DFT results

Q: What does r2SCAN+rVV10 give for InAu6 (space group P4/mmm, tetragonal)?
A: The ΔEf is 0.0 eV per atom.

Task: estimate the PBEsol result for AlCuCo (space group I4mm, tetragonal) (uniaxial [110] strain of -3.6%).
Answer: atomic volume 11 Å^3/atom

Q: What does RPA@r2SCAN give for TlNaS (space group P3m1, trigonal)?
A: The ΔEf is -0.8 eV per atom.

Task: estimate the HISS result for AgAuZr2 (space group P4/mmm, tetragonal) (at the lattice parameters of Zr2AuZn).
Answer: density of states within about 0.2 eV of the Fermi energy 0.917 states/eV per atom and average electron speed at the Fermi level 5.215 10⁵ m/s